We ran DFT-r2SCAN on AcTiAsO2 [Cmcm] (600 K) and found that its phonon frequency below which 50% of the heat is carried is 62 cm-1 and its phonon frequency below which 90% of the heat is carried is 330 cm-1.
When ilmenite sodium bismuthate(V) (300 K) is calculated with DFT-r2SCAN, the phonon frequency below which 50% of the heat is carried is 52 cm-1 and the phonon frequency below which 90% of the heat is carried is 160 cm-1.
We ran DFT-r2SCAN on the barium magnesium platinum oxide Ba3MgPt2O9 [P6_3/mmc] (300 K) and found that its phonon frequency below which 50% of the heat is carried is 51 cm-1 and its phonon frequency below which 90% of the heat is carried is 124 cm-1.
When the copper manganese gallium selenide Cu2MnGaSe4 [I-4] (300 K) is calculated with DFT-r2SCAN, the phonon frequency below which 50% of the heat is carried is 33 cm-1 and the phonon frequency below which 90% of the heat is carried is 79 cm-1.
We ran r2SCAN+rVV10 on the ruthenium bismuth iodide RuBi4I2 [I4/m] (300 K) and found that its phonon frequency below which 50% of the heat is carried is 18 cm-1 and its phonon frequency below which 90% of the heat is carried is 93 cm-1.
We ran r2SCAN+rVV10 on Sr3P2S8 [R-3c] (300 K) and found that its phonon frequency below which 50% of the heat is carried is 36 cm-1 and its phonon frequency below which 90% of the heat is carried is 123 cm-1.
We ran DFT-r2SCAN on lead tetraborate (PbB4O7) [Pmn2_1] (600 K) and found that its phonon frequency below which 50% of the heat is carried is 194 cm-1 and its phonon frequency below which 90% of the heat is carried is 604 cm-1.
We ran DFT-r2SCAN on tantala (Ta2O5) [Cmcm] (300 K) and found that its phonon frequency below which 50% of the heat is carried is 59 cm-1 and its phonon frequency below which 90% of the heat is carried is 271 cm-1.